Simulation summary

compound	space group	system	functional	remark	lattice thermal conductivity suppression (1 − κ<sub>L</sub>/κ<sub>L</sub>,0) at 300 K [%]	thermal resistivity increment ΔW (300 K) [m K/kW]
3C-silicon carbide	F-43m	point defect Cd<sub>Si</sub>, charge state +1, 3 unpaired electrons, free-carrier scattering neglected, defect concentration 1 × 10²⁰ cm⁻³	PBEsol (partly with r2SCAN force constants) + T-matrix and Boltzmann transport	the same calculation in r2SCAN missed its lab check on dopants that give free carriers; the defect's scattering is probably a little low; leaves out scattering by the defect's spin or reorientation; may not be converged in the phonon mesh; from a small supercell, whose images affect the defect strongly; sensitive to a small gap between the defect's levels	63	3.6